First-principles data

| formula | symmetry | functional | remark | volume [Å³ per atom] |
|---|---|---|---|---|
| orthorhombic MnTaTi | Imma | DFT-PBEsol | doubtful: it relaxed to a cell whose proportions differ from the given one's by over 8% | 15 |